crystal & symmetry & system & functional & remark & result \\
\hline
AlN (aluminum nitride) & - & Ga(Al)-Li(Al) pair, charge -1, spin 1/2, about Cs symmetry, nucleus: Al with 4 N at 1.87 to 1.91 Å, 1.88 Å from the atom with the most spin, mean of 2 alike & HSE & the isotropic part lacks core polarization & ²⁷Al Fermi contact coupling A_iso -27.3 MHz; ²⁷Al anisotropic hyperfine constant b (A∥ = a + 2b) 1.07 MHz \\
Si (silicon) & - & Au(Si)-Ga(Si) pair, charge 0, spin 1, about C3v symmetry, nucleus: Ga with 3 Si at 2.39 Å and 1 Au at 2.66 Å, part of the defect, 2.66 Å from the atom with the most spin & PBEsol on HSE06 geometries & the ground state is unsure; the isotropic part lacks core polarization & ⁶⁹Ga isotropic hyperfine coupling -15.4 MHz; b(⁶⁹Ga) (axial hf term, A∥ = a + 2b) -2.24 MHz \\
amorphous HfO2 bearing 6.7 fluorine atoms per square nanometer & - & surface Hf atom (bonded to 5 O and F, and to Cl of the adsorbate; 3.3 Å below the adsorbate-free surface's top heavy atom) beside intact adsorbed BCl3, coverage = 0.84/nm2 & PBEsol ΔSCF on r2SCAN+rVV10 geometries & its lab check passed, but had no case like this; one small patch, and a learned potential made the glass; the surface is metastable, as it has a lower form; less sure for a transition metal in a compound & ΔBE(Hf 4f7/2) vs. the substrate peak 0.77 eV \\
Zn at the Ir/TiN coincidence phase boundary with (111) planes facing each other and N-terminated TiN & - & area per solute 1.02 nm², supercell with 16:13 surface cells, rotation angle 13.9°, in-plane strains in TiN of 0.8% and 0.8% & GGA-PBEsol & not checked against measurements; an idealized interface, with no sites tried inside the TiN & solute segregation energy to the lowest-energy site from a substitutional site in bulk Ir (negative if bound) -1.15 eV \\
reaction Rh(EtCp)(CO)2* → Rh(EtCp)(CO)* + CO* on Rh(111) precovered with 10.2 O per nm² & - & periodic surface cell of 1.57 square nanometres & harmonic transition-state theory on optB88-vdW//rev-vdW-DF2 & the same calculation in rev-vdW-DF2 missed its lab check on clean surfaces' barriers; may be too fast, as any rise to the separated fragments isn't counted & 200 °C forward rate constant, log10(k/s⁻¹) 9.9; 300 °C forward rate constant, log10(k/s⁻¹) 10.4; 400 °C forward rate constant, log10(k/s⁻¹) 10.7; log10 of the reactive sticking coefficient at 300 °C, neglecting site blocking by the layer 0.0 \\
In-Zn-O in the amorphous phase (In:Zn at. ratio 5:1) & - & In atom (bonded to 5 O at 2.02 to 2.36 Å), defect-free, melt-quenched sample 4 & r2SCAN with semicore states & such values missed their lab check, which had only other elements; a learned potential made the glass; the sign means little, as η is near 1 & ¹¹⁵In quadrupolar coupling constant C_Q 344 MHz \\
HfSiO4 (hafnium silicate) & I41/amd, no. 141 & point defect Mn(Hf), total magnetic moment 4 μB for q = -1 and 5 μB for q = -2 & HSE & - & configuration coordinate displacement ΔQ for the -1/-2 transition 2.89 amu^½ Å; largest atomic displacement between the -1 and -2 charge states 0.19 Å \\
reaction Pt(CH3)2(cod)(g) → Pt(s) + 11/2 C(s) + 9/2 CH4(g) & - & cod: 1,5-cyclooctadiene & rev-vdW-DF2 & this method missed its lab check, putting depositions too far uphill & E_elec(products) − E_elec(reactants) -4.50 eV; ΔG_rxn (200 °C, each gas at 1 bar) -6.96 eV; ΔG_rxn (300 °C, each gas at 1 bar) -7.41 eV; ΔG_rxn (400 °C, each gas at 1 bar) -7.86 eV \\
Ir (iridium) & Fm-3m, no. 225 & [1-12]-oriented step edge on the (110) face, unreconstructed monolayer-high step modeled by a (11 9 -1) vicinal slab with 11.1 Å terraces, site-averaged over Ir having 11 neighbors within a radius of 3.25 Å & GGA-PBEsol & - & outward relaxation perpendicular to the vicinal surface relative to the bulk-terminated position 0.05 Å; average relative bond-length change Δd/d_bulk -0.4 %; centre of gravity of the occupied d states referenced to the Fermi energy -3.72 eV \\
WSi2 thermal ALD with alternating WO2Cl2 and SiH3CH3 pulses, WO2Cl2 first, on Si-terminated tetragonal WSi2(112) & - & doses: 10 Pa for 2 s then 100 Pa for 10 s, with 5 s purges & a mean-field microkinetic model on RPBE//rev-vdW-DF2 (worse than guessing on published processes) & this model missed its lab check; some by-products' volatility is assumed; saturation is unsure, as dense layers rebuild the surface; no growth of WSi2, with solid SiO2 favoured; that may be false, as this functional puts deposition too far uphill & net Si growth per cycle at 100 °C 0.00 atoms/nm²; net W growth per cycle at 100 °C 0.0072 atoms/nm²; net Si growth per cycle at 300 °C 0.057 atoms/nm²; net W growth per cycle at 300 °C 0.00 atoms/nm² \\
non-crystalline Al2O3 layer over a non-crystalline InGaZnO4 underlayer & - & added F atom (bonded to 2 Al at 1.76 to 1.98 Å with an angle of 113°; 4.2 Å into the amorphous Al2O3 from the interface) at an O vacancy with added 2 F (charge 0; 5.6 Å into the amorphous Al2O3 from the interface) in a stack & r2SCAN ΔSCF on HSE06 geometries & atoms' shifts narrowly missed their lab check; one small model of the interface & core-level F 1s binding energy (on a scale that puts the mean O 1s line of the amorphous Al2O3 at 531 eV, calibrated to one measured line of each element) 685.98 eV \\
NH2/OH/NH-terminated a-Si2N2O (1.7, 3.4 and 3.4 groups/nm², respectively) & - & etch step (*O)Si(OH)3 + H2O(g) → *OH + Si(OH)4(g) (H2O breaking the last Si-O back bond, with a neighbouring group of the surface as the proton's relay; once the site has reacted with 2 H2O), four-coordinate Si site, Si-O = 1.62/1.62/1.63/1.63 Å in the initial state, 1.62 Å bond dissociates, 1.18 nm² periodic cell & HSE06-D3(BJ)//r2SCAN+rVV10 & its edge-sharing tetrahedra may be unusually reactive; one patch of a glass that a learned potential made; one site of one small amorphous model; the surface is metastable, as it has a lower form & calculated band gap Eg of the thin slab after reaction (surface states included, any gas-phase product removed) 5.22 eV; highest occupied eigenvalue of the reacted slab, referenced to the vacuum level, with no gas-phase products present -6.57 eV; lowest unoccupied energy level of the slab relative to vacuum after the reaction step and removal of any gaseous product -1.35 eV \\
SiH3CH3* → SiH2CH3* + H* step on CsCl-type RuSi(110) with Ru/Si termination and a CH3 precoverage of 8.2 nm⁻² & - & periodic surface cell of 0.97 square nanometres & optB88-vdW//rev-vdW-DF2 & not checked against measurements; the surface itself rearranges; the layer rearranges into a higher form than its reference, and a lower one may exist & ΔEr (each adsorbed species calculated separately) -0.27 eV \\
α-cristobalite SiO2(101) with 4.9 single silanols per nm² & - & N atom (in H3N2Ni; bonded to 2 H, N and Ni) of the adsorbed product of the step O-Ni(acac)* + N2H4 → O-Ni(NHNH2)* + Hacac (earlier: Ni(acac)2 binds at O-H and loses acac as Hacac), coverage 0.61 per nm² & PBEsol ΔSCF on r2SCAN+rVV10 geometries & not checked against measurements; the product may have lower forms & N 1s BE shift (reference: N attached to N and 2 H in N2H4 vapor) 2.01 eV \\
S diffusion along the coincidence interface of Cu(111) with C-terminated 3C-SiC(-1-1-1) & - & 13:9 supercell match, relative rotation 13.9°, with the strain (-1.4% and -1.4%) applied to SiC & RPBE & the same calculation in r2SCAN missed its lab check; an idealized interface; may depend on the cell's width & Em of the S–vacancy complex on Cu sites, ∥ [-101] 1.25 eV; Em of the S–vacancy complex on Cu sites, ∥ [1-21] 1.25 eV \\
intermediate in the aqueous cleavage of the Ge-O bond of Ge(GeH3)3-OGeH3 (a cluster model of germanium's native oxide) by H3PO4 & - & 3 further explicit waters, etchant at 1 mol/L, associative path; at this point: adduct & ωB97M-V/SMD//B3LYP-D4 & - & Wiberg bond index of the Ge–O bond to the leaving group 0.19; net atomic charge of the germanium centre from intrinsic atomic orbitals 0.39 e; q_IAO(leaving O) -0.83 e \\
zinc-blende CdTe & F-43m & Re on Cd's site & r2SCAN+rVV10 & the spin is unsure & number of unpaired electrons in the +1 charge state 0.0; number of unpaired electrons in the 0 charge state 1 \\
Ta2AlC & P63/mmc, no. 194 & diffusion of interstitial fluorine, in the (001) plane, along the fastest direction, HF and H2 at 1 bar each, hypothetical dilute solid solution with no compound phases & PBEsol + harmonic transition-state theory on rescaled r2SCAN geometries and vibrations & not checked against measurements; one saddle of the network is mostly a move of host atoms, with an assumed prefactor & log10 P (permeability in atoms/m/s, T = 100 °C) -9.9; log10 P (permeability in atoms/m/s, T = 400 °C) 2.4; log10 P (permeability in atoms/m/s, T = 800 °C) 8.2 \\
bare Co(0001) & - & C atom (bonded to O and W; one of 3 alike) of intact adsorbed W(CO)6, coverage 1.19 per nm² & r2SCAN on r2SCAN+rVV10 geometries & at best metastable, as a reacted form is lower & ground-state q_Bader(C) 0.88 e; Bader charge on core-ionised C, counting the hole's positive charge 0.22 e; adsorbate's uptake of Bader electrons in response to core ionisation (overstates the charge transfer) 0.91 \\
surface reaction Si3H8(ads) + Br(ads) → SiH3SiH2SiH2(ads) + HBr(ads) on Si-terminated hexagonal MoSi2(10-11) & - & - & rev-vdW-DF2 & not checked against measurements; the surface itself rearranges; a bond is so stretched that an adsorbate may be little more than its pieces & ΔEr (each adsorbed species calculated separately) 0.37 eV \\
decomposition of Ni(PF3)4* to Ni(PF3)3* + PF3* on PF3-covered Ni/Si-terminated NiSi(111) at 1.9 PF3/nm² & - & periodic surface cell of 1.54 square nanometres & r2SCAN+rVV10//rev-vdW-DF2 & the same calculation in rev-vdW-DF2 missed its lab check on clean surfaces' barriers & activation barrier relative to the adsorbed reactant 1.01 eV; apparent activation energy relative to the gas-phase reactant 0.19 eV \\
perovskite SrZrO3 with 1 Bi for Sr and 1 K for Sr in 8 formula units & - & lowest arrangement found, stress-free, space group Pm, pseudocubic axes a ≤ b ≤ c & LDA & not checked against measurements; functionals give different space groups; includes local shifts around the defects & mean polar off-centring of zirconium along the a axis 0.000 Å; mean polar displacement Δ_Zr along b 0.007 Å; average polar displacement of Zr along c 0.023 Å \\
reaction Ru(dmbd)(CO)3* → Ru(CO)3* + dmbd* on Al-terminated RuAl(100) precovered with 22.3 Ru per nm² & - & 1.61 nm² cell, dmbd: 2,3-dimethylbutadiene & harmonic transition-state theory on optB88-vdW//rev-vdW-DF2 & the same calculation in rev-vdW-DF2 missed its lab check on clean surfaces' barriers; an adsorbed state may be short-lived; it may split as it lands; the surface itself rearranges; the layer rearranges into a higher form than its reference, and a lower one may exist; the search may have missed a lower arrangement of the layer; no saddle was found on the path; may be too fast, as any rise to the separated fragments isn't counted & 200 °C forward rate constant, log10(k/s⁻¹) 11.1; 300 °C forward rate constant, log10(k/s⁻¹) 11.6; 400 °C forward rate constant, log10(k/s⁻¹) 11.9 \\
β-silicon nitride & P63/m, no. 176 & B(Si)-Ti(Si) pair, charge 0, spin 1/2, about Cs symmetry, nucleus: B with 4 N at 1.57 to 1.63 Å, part of the defect, 1.63 Å from the atom with the most spin & r2SCAN on HSE06 geometries & in a test radical the isotropic part was over 25% off the all-electron value & a_iso(¹¹B) -18.1 MHz; ¹¹B anisotropic hyperfine constant b (A∥ = a + 2b) 1.67 MHz \\